First-principles data

According to PET-OMat-S (machine-learned potential), Zn5STe4 (R3m, no. 160) (+2.4% equibiaxial strain in (0001)) has a strain energy per atom of 9.027 meV per atom and a direction-averaged in-plane stress σ_ip (positive for tension) of 2.092 GPa.